r²SCAN predicts that the actinium sulfide AcS in #225 has a ρ of 7.59 g/cm^3, a crystal binding energy relative to isolated atoms of 5.54 eV per atom and a N(EF) of 0.535 per eV per atom.
r²SCAN predicts that the calcium nickel oxide Ca2Ni3O8 in #12 has a ρ of 4.44 g/cm^3, an E_compound − E_competing phases of -2 meV atom⁻¹ and a crystal binding energy relative to isolated atoms of 4.84 eV per atom.
r²SCAN predicts that the Pd-Pt compound Pd5Pt3 in #166 has a ρ of 15.41 g/cm^3, an E_compound − E_competing phases of -2 meV atom⁻¹, a crystal binding energy relative to isolated atoms of 4.73 eV per atom and a N(EF) of 1.69 per eV per atom.
r²SCAN gives C14 SrMg2 in P63/mmc a ρ of 2.41 g/cm^3, an E_compound − E_competing phases of -39 meV atom⁻¹, a crystal binding energy relative to isolated atoms of 1.85 eV per atom and a N(EF) of 0.67 per eV per atom.
r2SCAN+rVV10 gives the Ba-Sn compound BaSn3 in #194 a ρ of 6.50 g/cm^3, an E_compound − E_competing phases of 4 meV atom⁻¹, a crystal binding energy relative to isolated atoms of 3.70 eV per atom and a N(EF) of 0.40 per eV per atom.
r²SCAN predicts that La8Ir8O24C in #1 (NM calculation) has a ρ of 9.75 g/cm^3 and a crystal binding energy relative to isolated atoms of 6.09 eV per atom.
r²SCAN gives Zr26NbP27 in Fm-3m a ρ of 5.50 g/cm^3, an E_compound − E_competing phases of 60 meV atom⁻¹, a crystal binding energy relative to isolated atoms of 6.03 eV per atom and a N(EF) of 0.41 per eV per atom.
r2SCAN+rVV10 predicts that Zn3SeS2 in #9 has a ρ of 4.62 g/cm^3, an E_compound − E_competing phases of 6 meV atom⁻¹ and a crystal binding energy relative to isolated atoms of 3.24 eV per atom.
r²SCAN gives erbium selenite in #2 a ρ of 6.01 g/cm^3 and an E_compound − E_competing phases of 10 meV atom⁻¹.
r²SCAN predicts that Ca7Ge6 in Pnma has a ρ of 3.57 g/cm^3, an E_compound − E_competing phases of 14 meV atom⁻¹, a crystal binding energy relative to isolated atoms of 3.65 eV per atom and a N(EF) of 0.42 per eV per atom.
r²SCAN gives Ti3TaIn2 in P4/mmm a ρ of 8.24 g/cm^3, an E_compound − E_competing phases of 15 meV atom⁻¹ and a N(EF) of 0.47 per eV per atom.
When MgTi2O5 (Cmcm) is measured, the density is 3.66 g/cm³ (theoretical full density). r²SCAN gives karrooite (magnesium dititanate) in #63 a ρ of 3.66 g/cm^3, an E_compound − E_competing phases of -2 meV atom⁻¹ and a crystal binding energy relative to isolated atoms of 6.44 eV per atom.
r²SCAN predicts that Sc5Ge2 in C2/c has a ρ of 4.03 g/cm^3, an E_compound − E_competing phases of 59 meV atom⁻¹, a crystal binding energy relative to isolated atoms of 4.63 eV per atom and a N(EF) of 0.58 per eV per atom.
r²SCAN predicts that Na2Se2O7 in #2 has a ρ of 3.41 g/cm^3, an E_compound − E_competing phases of -9 meV atom⁻¹ and a crystal binding energy relative to isolated atoms of 3.60 eV per atom.
r²SCAN gives ZnK2GeO4 in #29 a ρ of 3.84 g/cm^3, an E_compound − E_competing phases of -24 meV atom⁻¹ and a crystal binding energy relative to isolated atoms of 4.18 eV per atom.
r2SCAN+rVV10 gives the scandium molybdenum nitride Sc3MoN4 in #217 a ρ of 5.50 g/cm^3, an E_compound − E_competing phases of -37 meV atom⁻¹ and a crystal binding energy relative to isolated atoms of 6.61 eV per atom.